[r2SCAN+D4] SrSiAs2O8 (space group C2/m), (100) surface, 3.9 Å film: E_surf = 1.97 J/m²
[DFT-PBEsol] tetragonal CoPtNi₂ intermetallic (space group P4mm, No. 99), (110) surface plane, t_film = 5.5 Å: E_surf = 2.53 J/m²